Calculated properties

Formula & Space group & System & Method & Remark & Result \\
\hline
polar orthorhombic HfO$_2$ (space group Pca2_1) with 3.12% of the cations replaced by Sr and 6.25% by Ta & - & fully relaxed (zero stress), one Hf$_{29}$Ta$_2$SrO$_{64}$ SQS realization, single ferroelectric domain, Voigt axes 1 ∥ long lattice vector and 3 ∥ P counted from fluorite & r²SCAN & not checked against measurements & piezoelectric stress constant e33 -1.29 C m⁻²; piezoelectric stress constant e31 -2.02 C m⁻²; piezoelectric stress constant e32 -1.48 C m⁻²; piezoelectric stress constant e15 -0.28 C m⁻²; piezoelectric stress constant e24 0.68 C m⁻² \\
H-terminated Si(111) (apart from the reaction site) & - & band of the Si-Si stretch of SiH bonded to two Cl and Si (mixed with the symmetric Si-Cl stretch of Cl bonded to Si; motion of the slab's own bonds; one mode per cell) at the reacting site after the step SiH2Cl2(g) → SiHCl2* + H* (at two neighbouring top atoms (bare Si and bare Si)), supercell cross-section 1.2 nm² & GGA-PBEsol & the product may have lower forms; less sure, as it couples to atoms that were held & ω$_{harm}$ 419 cm^-1 \\
the reaction Si2H6* → SiH3SiH2* + H* on Ru(10-15) precovered with 2.4 Me-amd per nm² & - & 1.69 nm² cell, Me-amd: N,N'-dimethylacetamidinate & RPBE//rev-vdW-DF2 & an adsorbate has partly split; an adsorbed state may be short-lived & reverse activation energy relative to the separately adsorbed products 0.39 eV \\
pre-reaction complex of the gas-phase protolysis Ti(CH$_3$)Cl$_3$ + N$_2$H$_4$ → Ti(NH$_2$NH)(CH$_3$)Cl$_2$ + HCl & - & singlet state & PBE0-D3(BJ)//ωB97X-D3(BJ) & not checked against measurements & enthalpy change from the free reactants at 298 K -72.7 kJ/mol \\
monoclinic ZrO2 & P21/c & Ge on Zr's site next to interstitial F, charge 0, spin 1/2, about C1 symmetry, nucleus: Zr with 8 O at 2.05 to 2.38 Å, 2.23 Å from the atom with the most spin & r²SCAN on HSE06 geometries & a lower, rearranged state exists; the isotropic part lacks core polarization; in a test radical the isotropic part was over 25% off the all-electron value & axial hyperfine parameter b of ⁹¹Zr (defined by A∥ = a + 2b) 0.41 MHz \\
near-interface O vacancy with incorporated H in the HfO$_2$/Si(001) stack & - & a-HfO$_2$ region, 6.5 Å from interface 1 (top face of Si(001) facing HfO$_2$) & r²SCAN & one site in one model; a metastable level in HSE06; the passivant doesn't stay bonded at the defect; an unsure charge correction; its depth differs with its charge; the same calculation in HSE06 missed its lab check & +3/+2 CTL with respect to the VBM of Si 0.51 eV \\
Ni$_2$Al$_3$ & P$\bar{3}$m1 & silver diffusing by the vacancy mechanism, Ni-site substitutional–vacancy pair, vacancy also on the Ni site & r²SCAN & - & Q$_{Bader}$(Ag), lowest-energy state -2.14 e; Ag magnetic moment in the lowest-energy configuration 0 Bohr magnetons; relaxation volume in the lowest-energy state 7.0 Å³; shortest Ag-Al distance in the lowest-energy state 2.57 Å; shortest Ag-Ni distance in the lowest-energy state 2.78 Å \\
wurtzite GaN & - & boron at the gallium position paired with a native gallium interstitial, charge 0, spin 1/2, about Cs symmetry, nucleus: B with 1 N at 1.32 Å and 2 Ga at 2.00 to 2.02 Å, part of the defect, 1.32 Å from the atom with the most spin & PBEsol on HSE06 geometries & - & a$_{iso}$(¹¹B) -9.14 MHz; A$_{dip}$(¹¹B) (A∥ = A$_{iso}$ + 2A_dip) 15.1 MHz; nuclear quadrupole coupling constant of ¹¹B 4.35 MHz; Voronoi spin population of the atom 0.205 electrons \\